GdCu2Si2 (I4/mmm, No. 139), (100) facet, 5.9 Å thick by PBEsol -> average nearest-neighbor distance 2.464 Å, film thickness measured between the outermost atomic centers 4.236 Å, shortest interatomic contact 2.315 Å
ordered Hg0.5Zn0.5S (Pmc21, No. 26), (010) facet, 20.7 Å thick by HSEsol (remark: doubtful: it includes the strain energy of another functional's geometry) -> γ_surf 0.28 J/m²
ScHfCo2 (P4/mmm, No. 123), (110) facet, 4.4 Å thick by HISS -> magnetic moment per atom 0.34 μB/atom
Pd5Sn (C2/m, No. 12), (010) facet, 8.0 Å thick by HSE06 -> calculated bandgap energy 0.00 eV
Ge5Si (C2/m), As substituting for Si, 1 in 6 by rVV10 -> calculated gap between the highest occupied and lowest unoccupied levels 0.000 eV
Ti4C3O (R-3m, No. 166) by r²SCAN -> N(E) within ~0.2 eV of EF 0.387 states/eV per atom
NiAl8 (I4/mmm, No. 139), gallium substituting for aluminum (next to 11 Al and 1 Ni), 1 in every 24 substituted by revTPSS -> N(E) within ~0.4 eV of EF 0.418 states/eV per atom
LaPdGaAl (R3m, No. 160), (11-20) facet, 4.2 Å thick by PBEsol -> γ_surf 1.34 J/m²
Sc8As3PSe4 (R-3m, No. 166) by SevenNet-0 (machine-learned potential) -> elastic constant C44 37.69 GPa, maximum zone-centre phonon frequency ω_max of the modelled cell 258.8 cm⁻¹, mixing enthalpy with respect to R-3m Sc2AsSe and R-3m Sc2PSe -0.755 meV atom⁻¹, Poisson's ratio from the Hill-averaged bulk and shear moduli 0.313, polycrystalline longitudinal sound velocity 5.032 km s⁻¹, aggregate shear-wave velocity VS 2.623 km s⁻¹
TaNiAl2 (P4/mmm, No. 123) by SevenNet-l3i5 (machine-learned potential) -> min. optical phonon freq. at Γ (imag. as negative) 93.41 cm⁻¹
CaCoMnGe2 (I-4m2, No. 119), neutral germanium-on-manganese antisite, supercell size: 25 atoms by LDA -> N(E) within ~0.4 eV of EF 0.703 states/eV per atom, spin polarisation of the electronic states near the Fermi level -3.42 %, net μ_spin per cell 11 μ_B, largest atomic spin magnetic moment 3.160 μ_B
La3NOS2 (C2/m, No. 12) by r²SCAN -> enthalpy of formation -2.67 eV/atom
ordered BiSbS1.5Te1.5, neutral sulfur vacancy (next to 1 Bi and 2 Sb) in a sheet, supercell size: 20 atoms by HSE06 -> IP 4.97 eV
NiCu2Sn4 (C2/m), (001) surface, 5.1 Å film by r²SCAN -> calculated bandgap energy 0.00 eV
ZnMnAsO (P4/nmm, No. 129), neutral arsenic vacancy, supercell size: 32 atoms by PBEsol+DMFT -> maximum long-time d-shell magnetic moment in the paramagnetic phase 4.663 μ_B, largest instantaneous d-shell magnetic moment 4.697 μ_B
Al2O3 (Cmc21), (100) surface, 14.6 Å film by PBEsol -> IP 8.61 eV